Calculated properties

Formula & Symmetry & Theory & αL (directional avg., 300 K, ML potential) [×10⁻⁶ K⁻¹] & Average linear CTE (300–1000 K, MLIP) [×10⁻⁶ K⁻¹] & Average Grüneisen parameter at 300 K from a machine-learning potential & MLIP-predicted isochoric thermal pressure coefficient at 300 K [MPa/K] & Lattice thermal expansion coefficient (1/a)(da/dT) at 300 K with an ML potential [×10⁻⁶ K⁻¹] & Coefficient of thermal expansion in the b direction at 300 K calculated with a machine learning interatomic potential [×10⁻⁶ K⁻¹] \\
\hline
Al1 Au4 & P213 & a learned potential, quasi-harmonic to first order, on a structure that the potential relaxed and DFT didn't & 14.4 & 14.7 & 2.91 & 7.10 & 14.4 & 14.4 \\